Calculated properties

| compound | space group | system | functional | remark | specific surface energy [J/m²] |
|---|---|---|---|---|---|
| orthorhombic Pd2Al(100) surface | Pnma | d_slab = 10.8 Å | WC | doubtful: it includes the strain energy of another functional's geometry | 1.94 |